Simulation summary

1. SnS with Na impurities at 10^18.6 cm⁻³, grown at 400 °C under conditions corresponding to 0.9 on a scale from anion-poor (0) to anion-rich (1): VASP (PBEsol with hybrid band edges) (remark: an upper limit) compensating charge density (log10 of the value in cm⁻³) 12